Calculated properties

Formula & Space group & Functional & G-modulus [GPa] & Modulus of elasticity in tension [GPa] \\
\hline
K2Na4Sr12O15 & I4/mmm & r2SCAN+rVV10 & 47 & 116 \\
Sr15B4N14 & P4 & DFT-r2SCAN & 16 & 44 \\
ZnHfN$_{2}$ & Pm & DFT-r2SCAN & 76 & 201 \\
Co$_{12}$[BO(OH)$_{2}$](OH)$_{23}$ & P1 & r2SCAN+U+rVV10 & 14 & 36 \\
CsRb$_{2}$Mg$_{2}$Cl$_{7}$ & I4/mmm & r2SCAN+rVV10 & 14 & 36 \\
CsNb$_{16}$Si$_{4}$Te$_{16}$ & C2/m & r2SCAN+rVV10 & 16 & 41 \\
Ti$_{3}$Si$_{2}$ & P4/mbm & DFT-r2SCAN & 113 & 271 \\
YCu2InO4 & P-3m1 & DFT-r2SCAN & 36 & 99 \\